DFT results

formula  case  theory  F_restoring on W at t = 16.01 fs [eV/Å]  F_restoring on W at t = 33.68 fs [eV/Å]  F_restoring on W at t = 51.68 fs [eV/Å]  F_restoring on W at t = 72.68 fs [eV/Å]  F_restoring on W at t = 96.68 fs [eV/Å]  F_restoring on W at t = 123.68 fs [eV/Å]
p(2×1)-O/W(110) with O at 0.5 ML in 3-fold hollow sites  recoil ejection of W from the surface, single MD trajectory, 11.22 eV outward normal recoil of W (10 W-W, 1 W-O surface bonds, depth 1.20 Å below the top atom), cell area 1.13 nm², 0 K  r²SCAN molecular dynamics  4.62  2.98  3.26  2.39  2.09  2.92